DFT results

Calculations on TiGeSi (Cmcm, orthorhombic) with r2SCAN yield a resistivity at 300 K of a square wire 8 nm wide in r2SCAN, with any correction for spin-orbit coupling of 35.2 μΩ cm, a Drude lifetime of the electrons at 300 K in r2SCAN, with any correction for spin-orbit coupling of 25.8 fs, a phonon-limited resistivity at 77 K by Ziman's formula in r2SCAN, with any correction for spin-orbit coupling of 1.68 μΩ cm, a plasma energy in r2SCAN, with any correction for spin-orbit coupling of 3.04 eV, a rise of the phonon-limited resistivity with temperature at 300 K in r2SCAN, with any correction for spin-orbit coupling of 0.413 % per K and a ratio of the highest to the lowest resistivity by direction of 3.24.
With r2SCAN, we obtain for Sc4AsSe3 (P-3m1) (spin-orbit: if heavy) a resistivity at 300 K of a square wire 8 nm wide in r2SCAN, with any correction for spin-orbit coupling of 40.5 μΩ cm.
With r2SCAN, we obtain for Mo10Si5P (I422) a resistivity at 300 K of a square wire 8 nm wide in r2SCAN, with any correction for spin-orbit coupling of 81.1 μΩ cm, a Drude lifetime of the electrons at 300 K in r2SCAN, with any correction for spin-orbit coupling of 6.1 fs, a phonon-limited resistivity at 77 K by Ziman's formula in r2SCAN, with any correction for spin-orbit coupling of 8.23 μΩ cm, a plasma energy in r2SCAN, with any correction for spin-orbit coupling of 3.52 eV, a rise of the phonon-limited resistivity with temperature at 300 K in r2SCAN, with any correction for spin-orbit coupling of 0.377 % per K and a ratio of the highest to the lowest resistivity by direction in r2SCAN, with any correction for spin-orbit coupling of 1.09.
With r2SCAN, we obtain for V2MoTc (Fm-3m, cubic) (spin-orbit: if heavy) a resistivity at 300 K of a square wire 8 nm wide in r2SCAN, with any correction for spin-orbit coupling of 15.2 μΩ cm.
Calculations on ScTiRu2 (P4/mmm, tetragonal) (spin-orbit: if heavy) with r2SCAN yield a resistivity at 300 K of a square wire 8 nm wide in r2SCAN, with any correction for spin-orbit coupling of 14.9 μΩ cm.
Calculations on ErYSe2 (P4/mmm) (spin-orbit: if heavy) with r2SCAN yield a resistivity at 300 K of a square wire 8 nm wide in r2SCAN, with any correction for spin-orbit coupling of 47.9 μΩ cm.
Calculations on Y3S4 (I4/mmm, tetragonal) (spin-orbit: if heavy) with r2SCAN yield a resistivity at 300 K of a square wire 8 nm wide in r2SCAN, with any correction for spin-orbit coupling of 45.8 μΩ cm.
Calculations on Sc2BeBSe (P-6m2, hexagonal) (spin-orbit: if heavy) with r2SCAN yield a resistivity at 300 K of a square wire 8 nm wide in r2SCAN, with any correction for spin-orbit coupling of 46.3 μΩ cm.
Calculations on Pd4Ag3Zn (P4/mmm, tetragonal) (spin-orbit: if heavy) with r2SCAN yield a resistivity at 300 K of a square wire 8 nm wide in r2SCAN, with any correction for spin-orbit coupling of 15.5 μΩ cm.
Calculations on Y6Rh5Cu (Cmmm, orthorhombic) with r2SCAN yield a resistivity at 300 K of a square wire 8 nm wide in r2SCAN, with any correction for spin-orbit coupling of 28.9 μΩ cm, a Drude lifetime of the electrons at 300 K in r2SCAN, with any correction for spin-orbit coupling of 20.1 fs, a phonon-limited resistivity at 77 K by Ziman's formula in r2SCAN, with any correction for spin-orbit coupling of 2.67 μΩ cm, a plasma energy in r2SCAN, with any correction for spin-orbit coupling of 4.15 eV, a rise of the phonon-limited resistivity with temperature at 300 K in r2SCAN, with any correction for spin-orbit coupling of 0.350 % per K and a ratio of the highest to the lowest resistivity by direction in r2SCAN, with any correction for spin-orbit coupling of 1.17.
With r2SCAN, we obtain for TiBeSi (P63/mmc) (spin-orbit: if heavy) a resistivity at 300 K of a square wire 8 nm wide in r2SCAN, with any correction for spin-orbit coupling of 29.6 μΩ cm.
Calculations on Sc2B2O (R-3m) (spin-orbit: if heavy) with r2SCAN yield a resistivity at 300 K of a square wire 8 nm wide in r2SCAN, with any correction for spin-orbit coupling of 31.7 μΩ cm.
Calculations on PdBe4Al (F-43m, cubic) (spin-orbit: if heavy) with r2SCAN yield a resistivity at 300 K of a square wire 8 nm wide in r2SCAN, with any correction for spin-orbit coupling of 25.8 μΩ cm.
With r2SCAN, we obtain for AlB2-type titanium diboride a resistivity at 300 K of a square wire 8 nm wide in r2SCAN, with any correction for spin-orbit coupling of 30.1 μΩ cm, a Drude lifetime of the electrons at 300 K in r2SCAN, with any correction for spin-orbit coupling of 51.6 fs, a phonon-limited resistivity at 77 K by Ziman's formula in r2SCAN, with any correction for spin-orbit coupling of 0.18 μΩ cm, a plasma energy in r2SCAN, with any correction for spin-orbit coupling of 3.76 eV, a rise of the phonon-limited resistivity with temperature at 300 K in r2SCAN, with any correction for spin-orbit coupling of 0.551 % per K and a ratio of the highest to the lowest resistivity by direction of 1.28.
Calculations on Mo5SiP4 (P-6m2, hexagonal) (spin-orbit: if heavy) with r2SCAN yield a resistivity at 300 K of a square wire 8 nm wide in r2SCAN, with any correction for spin-orbit coupling of 20.6 μΩ cm.
Calculations on ScCoB2 (Cmcm) (spin-orbit: if heavy) with r2SCAN yield a resistivity at 300 K of a square wire 8 nm wide in r2SCAN, with any correction for spin-orbit coupling of 20.5 μΩ cm.
Calculations on Ti3B4C (P63/mmc, hexagonal) (spin-orbit: if heavy) with r2SCAN yield a resistivity at 300 K of a square wire 8 nm wide in r2SCAN, with any correction for spin-orbit coupling of 29.8 μΩ cm.
Calculations on cubic dizirconium carbide (spin-orbit: if heavy) with r2SCAN yield a resistivity at 300 K of a square wire 8 nm wide in r2SCAN, with any correction for spin-orbit coupling of 39.0 μΩ cm.
Calculations on Ti2PN (P63/mmc, hexagonal) (spin-orbit: if heavy) with r2SCAN yield a resistivity at 300 K of a square wire 8 nm wide in r2SCAN, with any correction for spin-orbit coupling of 53.2 μΩ cm.
Calculations on Li3Pd2Be13 (P-6m2, hexagonal) (spin-orbit: if heavy) with r2SCAN yield a resistivity at 300 K of a square wire 8 nm wide in r2SCAN, with any correction for spin-orbit coupling of 41.5 μΩ cm.
Calculations on Ni4Zn3Al (I4/mmm, tetragonal) (spin-orbit: if heavy) with r2SCAN yield a resistivity at 300 K of a square wire 8 nm wide in r2SCAN, with any correction for spin-orbit coupling of 10.9 μΩ cm.
With r2SCAN, we obtain for Sc2CBr (R-3m, rhombohedral) (spin-orbit: if heavy) a resistivity at 300 K of a square wire 8 nm wide in r2SCAN, with any correction for spin-orbit coupling of 47.1 μΩ cm.
With r2SCAN, we obtain for SrCaN (R3m) (spin-orbit: if heavy) a resistivity at 300 K of a square wire 8 nm wide in r2SCAN, with any correction for spin-orbit coupling of 26.8 μΩ cm and a product of density and phonon-limited resistivity at 300 K of 28.5 μΩ cm g/cm³.
With r2SCAN, we obtain for CoCu3Al6 (P-3m1) (spin-orbit: if heavy) a resistivity at 300 K of a square wire 8 nm wide in r2SCAN, with any correction for spin-orbit coupling of 26.4 μΩ cm.
With r2SCAN, we obtain for Ca3GaN (Pm-3m, cubic) (spin-orbit: if heavy) a resistivity at 300 K of a square wire 8 nm wide in r2SCAN, with any correction for spin-orbit coupling of 41.6 μΩ cm.
Calculations on LiZr3N4 (Pm-3m, cubic) (spin-orbit: if heavy) with r2SCAN yield a resistivity at 300 K of a square wire 8 nm wide in r2SCAN, with any correction for spin-orbit coupling of 31.2 μΩ cm.
With r2SCAN, we obtain for Na2Mg2N (R-3m, rhombohedral) (spin-orbit: if heavy) a resistivity at 300 K of a square wire 8 nm wide in r2SCAN, with any correction for spin-orbit coupling of 18.8 μΩ cm.
With r2SCAN, we obtain for Cu2Zn2Ga (P3m1, trigonal) (spin-orbit: if heavy) a resistivity at 300 K of a square wire 8 nm wide in r2SCAN, with any correction for spin-orbit coupling of 15.4 μΩ cm.
With r2SCAN, we obtain for Nb2In11S4 (P-3m1, trigonal) (spin-orbit: if heavy) a resistivity at 300 K of a square wire 8 nm wide in r2SCAN, with any correction for spin-orbit coupling of 35.3 μΩ cm.
With r2SCAN, we obtain for Zr3TiBe2B6 (P6/mmm, hexagonal) (spin-orbit: if heavy) a resistivity at 300 K of a square wire 8 nm wide in r2SCAN, with any correction for spin-orbit coupling of 26.6 μΩ cm.
With r2SCAN, we obtain for Sc3ZnB5 (Cmcm, orthorhombic) (spin-orbit: if heavy) a resistivity at 300 K of a square wire 8 nm wide in r2SCAN, with any correction for spin-orbit coupling of 19.8 μΩ cm.
Calculations on Ni2InGa (P63/mmc, hexagonal) (spin-orbit: if heavy) with r2SCAN yield a resistivity at 300 K of a square wire 8 nm wide in r2SCAN, with any correction for spin-orbit coupling of 14.1 μΩ cm.